Task: estimate the PET-MAD-S 1.6 (machine-learned potential) result for rhombohedral ordered Zn₂PCl₀.₅I₀.₅ in #166 (remark: without LO-TO splitting).
Answer: highest Γ-point phonon frequency 235 cm^-1

Q: What does PBEsol give for tetragonal intermetallic HfNi₂Zn in #123 (remark: without LO-TO splitting)?
A: The highest Γ-point phonon frequency is 217 cm^-1.

Q: What does r2SCAN give for tetragonal intermetallic Sc₆Cu₂ZnAg₃ in #107 (remark: without LO-TO splitting)?
A: The highest Γ-point phonon frequency is 233 cm^-1.

Q: What does PBEsol give for Sc3Ag2Hg in P4/mmm (remark: without LO-TO splitting)?
A: The highest Γ-point phonon frequency is 214 cm^-1.